Task: estimate the VASP (PBE, k-mesh) result for OV⁰ in 3C-SiC with side C+C+C.
Answer: zero-phonon line 0.8501 eV, Huang-Rhys factor S 0.503 and radiative lifetime 132 ns

Task: estimate the DFT code (r2SCAN) result for OV⁰ in 3C-SiC with back C at (+1.4, +1.4, −0.6)% strain.
Answer: zero-phonon line 1.200 eV, Huang-Rhys factor S 1.16 and Stark dipole along z -0.796 D

Q: What does our DFT code (HSE06) give for C-doped hBN (dopants on B sites (0,-1), (0,0) and N sites (0,-1), (0,0)) at a lattice strain of (+3, +3)%?
A: The zero-phonon line is 2.870 eV, the Huang-Rhys factor S is 2.10, the Stark dipole is 0.839 D and the triplet above the ground state is 2.16 eV.

Task: estimate the DFT code (r2SCAN) result for NV⁻ in diamond.
Answer: zero-phonon line 2.009 eV, Huang-Rhys factor S 2.58, radiative lifetime 22.9 ns and Stark dipole along z 2.55 D